First-principles data

When InGaN2 in P3m1 (-1% uniaxial strain along [0001]) is calculated with PBEsol, the cell volume per atom is 13.3 Å³ per atom.
When InAlN2 in P3m1 (lattice parameters set to InGaN2 values) is calculated with SevenNet-0 (machine-learned potential), the lowest optical phonon frequency at Γ (imaginary shown as negative) is 68.05 cm⁻¹.
We ran PET-OMat-S (machine-learned potential) on Nb4BPTe2 in P-3m1 (-0.75% biaxial strain parallel to (0001)) and found that its cell volume per atom is 18.2 Å³ per atom.
When Sr3Hf2SnO9 in P-3m1 is calculated with HSE06@PBE, the calculated lowest direct band-gap energy E_dir is 6.332 eV.
We ran RPBE on BaS in P63/mmc (initial structure: NiAs type) (remark: doubtful: it includes the strain energy of another functional's geometry) and found that its E − E_rocksalt is 100.2 meV/atom.
When ZrMoS4 in Cm is calculated with optB88-vdW, the DOS within ~0.2 eV of E_F is 0.624 states/eV per atom.
When vacancy-ordered double perovskite Cs2PdBr6 in Fm-3m is calculated with r2SCAN, the lowest optical phonon frequency at Γ (imaginary shown as negative) is 44.14 cm⁻¹.
We ran PBEsol on CaMg2Sb2 in P-3m1 (+1.5% biaxial strain in (0001), no Poisson relaxation) and found that its E(ε) − E(0) is 4.166 meV/atom and its mean biaxial stress (tension positive) is 1.573 GPa.
We ran PBEsol on MoCo2 in Fd-3m and found that its unit-cell edge length a is 6.546 Å, its density ρ is 10.13 g/cc, its ⟨d_NN⟩ is 2.447 Å, its minimum first-shell coordination distance d_min of Mo is 2.714 Å and its maximum first-shell bond length around molybdenum is 2.834 Å.
When fcc Pt is calculated with GFN1-xTB (tight binding), the elastic tensor component C11 is 198.9 GPa, the elastic tensor component C12 is 189.4 GPa and the elastic tensor component C44 is -15.67 GPa. Measurements on Pt (Fm-3m) find a C11 of 346.7 GPa (cubic, single crystal), a C12 of 251 GPa (fcc) and a C44 of 76.5 GPa (fcc).
We ran LDA (VWN) on Cu4SeTe3 in P4mm and found that its DOS within ~0.2 eV of E_F is 0.548 states/eV per atom.
We ran PBEsol on a sheet of MoSSe (-1.5% equibiaxial in-plane strain) and found that its lowest optical phonon frequency at Γ (imaginary shown as negative) is 135.2 cm⁻¹.